1. BiNi4Mg (F-43m): r2SCAN interband ε2 (3 eV) 13, interband ε2 (5 eV) 9.3
2. Sn2PtRh2 (Cmc21): r2SCAN interband ε2 (0.5 eV) 61, interband ε2 (0.75 eV) 35, interband ε2 (1 eV) 29, interband ε2 (1.25 eV) 28, interband ε2 (1.5 eV) 23, interband ε2 (2 eV) 21
3. SnRh6Sc5 (Immm): r2SCAN interband ε2 (3 eV) 8.1, interband ε2 (5 eV) 14
4. Y6C2NTe3 (C2/m): r2SCAN interband ε2 (3 eV) 5.9, interband ε2 (5 eV) 9.9